Crystal	Space group	Case	Theory	Remark	Result
beta-trisilicon tetranitride	No. 176	Sc-on-Si substitution (Sc_{Si}), M_tot = 1 μ_B at q = 0, M_tot = 0 μ_B at q = -1	HSE06	such energies were too low in their lab check	vertical luminescence energy for conduction-band electron capture, initial defect charge 0 4.35 eV; optical ionization energy (vertical) for hole detrapping from charge 0 1.42 eV
monoclinic hafnium(IV) oxide	-	Ru in an interstitial position (Ru_{i}), M_tot = 1 μ_B at q = +3, M_tot = 2 μ_B at q = +2	DD-r2SCAN	a lower electronic state was found; the spin is unsure; such values missed their lab check	vertical luminescence energy for conduction-band electron capture, initial defect charge +3 2.19 eV; vertical electron photoionization energy of the defect in charge state +2 5.78 eV
4H-SiC	P63mc	vacancy of Si, on the quasi-cubic site of Si, net spin 2 μB at charge -2 and 1 μB at charge -3	DD-r2SCAN	such values missed their lab check	vertical luminescence energy for conduction-band electron capture, initial defect charge -2 0.27 eV; vertical electron photoionization energy of the defect in charge state -3 1.00 eV; vertical luminescence energy for valence-band hole capture, initial defect charge -3 2.50 eV; optical ionization energy (vertical) for hole detrapping from charge -2 3.23 eV